Simulation summary

DFT (r2SCAN) gives hexagonal Mo₁₅S₁₉ [P6₃/m] (remark: the magnetic order is undecided) a largest atomic moment of 0.07 μB, a magnetisation of 0.01 T, a size of the spin polarisation at Fermi level of 17 % and a lead of parallel spins over the best other order of 1 meV per magnetic atom. DFT (r2SCAN) predicts that a (103) slab of tetragonal CoMnLaSi₂ [P4/nmm] has a work function of 3.72 eV.